{"formula": "tripotassium phosphate", "sg": "Pnma", "xc": "r²SCAN", "per-axis rms displacement of K atoms from equilibrium at 298 K [angstrom]": 0.130, "per-axis rms displacement of P atoms from equilibrium at 298 K [angstrom]": 0.093, "per-axis rms displacement of O atoms from equilibrium at 298 K [angstrom]": 0.136}